Simulation summary

According to PW91, omega-Ta (space group P6/mmm) (remark: doubtful: it includes the strain energy of another functional's geometry) has a ΔE vs. BCC of 224.0 meV/atom.
At the DFT-PBEsol level, hcp Cu (space group P63/mmc) (remark: doubtful) shows a ΔE vs. BCC of -28.21 meV/atom.
According to DFT-r2SCAN, hcp Fe (space group P63/mmc) (remark: doubtful: it includes the strain energy of another functional's geometry) has a ΔE vs. BCC of 883.5 meV/atom.
According to rSCAN, Cs (space group Fm-3m) (remark: doubtful: it includes the strain energy of another functional's geometry) has a ΔE vs. BCC of 0.36 meV/atom.
According to PET-OMat-S (machine-learned potential), Be (space group P4₂/mnm) has a ΔE vs. BCC of -43.19 meV/atom.
According to SevenNet-l3i5 (machine-learned potential), hexagonal close-packed Nb has a ΔE vs. BCC of 100.3 meV/atom.
According to PET-OMAD-S (machine-learned potential), alpha-Ti has a ΔE vs. BCC of -104.9 meV/atom.
According to DFT-PBE, body-centered cubic Li (initially I4̄3d) (remark: doubtful: it includes the strain energy of another functional's geometry) has a ΔE vs. BCC of 0.18 meV/atom.
At the PET-MAD-S 1.6 (machine-learned potential) level, Mo (space group Fm-3m) shows a ΔE vs. BCC of 496.2 meV/atom.
According to EAM (force field), Zr (space group Ibam) (remark: doubtful: it relaxed to a cell whose proportions differ from the given one's by over 8%) has a ΔE vs. BCC of -16.38 meV/atom.
At the EAM (force field) level, hexagonal close-packed Ni shows a ΔE vs. BCC of -91.56 meV/atom.
According to AM05, Ba (space group Fm3̄m) (remark: doubtful: it includes the strain energy of another functional's geometry) has a ΔE vs. BCC of 17.70 meV/atom.